formula	case	theory	average H–Al bond length (2 bonds of the defect H, 100-site supercell, single k-point) [Å]
θ-Al2O3	Hf–H complex (Hf(Al)–H(i)), charge state 0, Cs symmetry	RPBE at r²SCAN's lattice	1.772